DFT results

MoS$_{2}$Se$_{2}$Ta in #10, free-standing 2D crystal, 2 layers thick
functional: HSE06+D3(BJ)
electronic density of states near the Fermi level (within about 0.2 eV): 0.323 states/eV per atom

Pt4Cu in I4/m, (110) surface, 12.9 Å film
functional: r2SCAN meta-GGA
electronic density of states near the Fermi level (within about 0.2 eV): 1.236 states/eV per atom

CaY3 in P63/mmc, (10-11) surface, 8.5 Å film
functional: DFT (PBEsol)
surface energy per unit area: 1.01 J m-2

PdNiAu2Sn4 in P2/m, Al substituting for Sn (6-fold site), 1 in 16
functional: r2SCAN meta-GGA
unit cell dimension a: 5.468 angstrom
unit-cell parameter b: 4.118 angstrom
cell length c: 7.184 angstrom
average distance from the dopant site to its 6 nearest neighbors: 2.639 angstrom
volume change per atom: -1.184 %

(010) NbPd$_{2}$ surface in #71, 5.9 Å thick film
functional: TASK
electronic density of states near the Fermi level (within about 0.2 eV): 0.970 states/eV per atom

AgInO$_{8}$Se$_{2}$ in #12, neutral vacant O site (site 3 of 3), 36-atom simulation cell
functional: r2SCAN meta-GGA
computed largest energy gap near the Fermi level: 1.592 eV
computed energy gap between occupied and unoccupied states: 1.592 eV

Hf3N2 in R-3c, (10-11) surface, 6.8 Å film
functional: DFT (PBEsol)
electron work function: 3.16 eV

AlMo$_{4}$S$_{8}$ in #119
functional: r2SCAN+D3(BJ)
magnetization M: 0.08 μB/atom

tetragonal double perovskite O$_{6}$Sr$_{2}$WZn, substitutional K on the Sr site, sublattice concentration 1/6
functional: r2SCAN+rVV10
remark: doubtful
total spin magnetic moment of the cell: 0.161 Bohr magnetons
highest spin moment of any atom: 0.030 Bohr magnetons

CuPdSc in #63
functional: HSE06 hybrid DFT
electronic density of states near the Fermi level (within about 0.4 eV): 0.503 states/eV per atom

Ni$_{3}$PtTa$_{8}$ in #89
functional: r2SCAN meta-GGA
formation energy: -0.31 eV/atom

ordered W$_{0.875}$Mo$_{0.125}$ in #115, substitutional Mn on the W site (site 3 of 3), 14.3% Mn substitution
functional: revTPSS
electronic density of states near the Fermi level (within about 0.4 eV): 0.622 states/eV per atom
spin polarisation of the electronic states near the Fermi level: 15.16 %
total spin magnetic moment of the cell: 1.123 Bohr magnetons
highest spin moment of any atom: 1.455 Bohr magnetons